HSE06 hybrid DFT run on monoclinic HfO₂, H–Ca complex (Hᵢ–Ca_Hf), net spin 1 μB at charge +2 and 0 μB at charge +1 (remark: the same atoms are lower as another defect; such energies were too low in their lab check) finished: vertical emission energy for recombination of a conduction band electron with the defect in charge state +2 = 4.18 eV